Calculated properties

Ba2ZrTiO6 in P4mm, Ta_{Ti}, 1/4 substitution by DFT-PBEsol → a 5.785 Å, c lattice constant 4.142 Å, mean dopant-site bond length (CN = 5) 1.992 Å, volume change per atom 0.401 %
GeSi5 in P-1, C_{Ge}, 1/4 substitution by DFT-PBEsol → a 3.808 Å, unit-cell edge length b 6.596 Å, c lattice constant 10.05 Å, mean dopant-site bond length (CN = 4) 2.044 Å, volume change per atom -5.274 %
Ti4AlGeC2 in P-6m2, under -1.2% of biaxial strain in the (0001) plane (on the ordered crystal's own axes) by DFT-PBE → a 3.041 Å, c lattice constant 13.46 Å
MoSi7C8 in R3m, N_{C} (site 1 of 8), 3.12% N substitution by DFT-PBE → a 3.094 Å, c lattice constant 62.35 Å, mean dopant-site bond length (CN = 4) 1.930 Å, volume change per atom -0.353 %